At the rev-vdW-DF2 level, OH_ads → H_ads + O_ads on the (0001) surface of ruthenium (remark: this method missed its lab check) shows an activation barrier from the adsorbed reactant of 0.91 eV.
At the RPBE//rev-vdW-DF2 level, *BH2F → *BH2 + *F over Mo(321) shows an activation barrier from the adsorbed reactant of 0.33 eV and an energy of the transition state relative to the gas-phase reactant of -1.06 eV.